First-principles data

formula	space group	case	measured	functional	remark	result
1T-TiSe2	P-3m1, #164	nanosheet, layer count 2	-	rev-vdW-DF2	doubtful	work function 5.5 eV
ordered Cd0.5Zn0.5Te	P3m1, #156	(11-20) slab, 9.0 Å thin film	-	HSE06@PBE	-	theoretical smallest direct gap 2.400 eV
Hf3SeS5	-	sheet	-	optB86b-vdW	doubtful: it includes the strain energy of another functional's geometry	energy of mixing from HfS2 and HfSe2 as such sheets -1.041 meV/atom
geikielite (MgTiO3)	R-3, #148	(0001) slab, 18.5 Å thin film	-	DFT (PBE)	-	electron affinity 2.3 eV
zinc-blende MgSe	F-43m, #216	(110) slab, 10.5 Å thin film	-	DFT (PBEsol)	-	electron affinity 3.5 eV
InAs	Pa-3, #205	(001) slab, 11.3 Å thin film	InAs (F-43m): surface energy = 0.43 J/m² (single crystal, (110) face, indentation)	r2SCAN meta-GGA	-	surface energy 0.5 J/m²
MnP2GeSe6	-	neutral Ge on the P site in a sheet, 30-atom supercell	-	DFT (PBEsol)	-	work function 4.9 eV
GaSbTe3	R3m, #160	nanosheet, layer count 2	-	PBE+D3(BJ)	doubtful	work function 4.9 eV